Simulation summary

dissociative electron attachment to gas-phase GeBr₃I yielding Br⁻ and GeBr₂I by PBE0-D3(BJ)//ωB97X-D3(BJ) (remark: not checked against measurements) => thermochemical threshold at 0 K -0.29 eV